Crystal & System & Functional & Remark & Metastable charge-state transition level (-/0) referenced to the VBM [eV] & Metastable charge-state transition level (-/0) under the CBM [eV] \\
\hline
rhombohedral perovskite lanthanum aluminum oxide & pair made of a Ca substitutional on La and a vacant Al site (CaLa–VAl) & HSE06 hybrid DFT & the host may rearrange around Ca_La–v_Al(0); a level of Ca_La–v_Al may be missing & 1.52 & 3.95 \\